Crystal, Space group, Theory, Average volume per atom [Å3/atom]
intermetallic Pt₂AgIn, "Cmmm, #65", DFT-r2SCAN, 16.8